Calculated properties

## bare Rh(111) surface, surface Rh atom (bonded to 9 Rh, and to W of the adsorbate; 0.1 Å above the adsorbate-free surface's top heavy atom) beside reacted WOCl4 (split into Cl2OW (on Rh) and 2 × Cl (on Rh)), coverage 1.01 per nm²
r2SCAN+rVV10 results
remark: other products may be lower
smallest bonded Rh–Rh distance: 2.61 Å
maximum Rh–Rh bond length: 2.79 Å
Rh–W bond length to the adsorbate: 2.33 Å